Calculated properties

Nb3N5 (No. 63) | PW91 (remark: doubtful: it includes the strain energy of another functional's geometry) | formation energy -1.14 eV/atom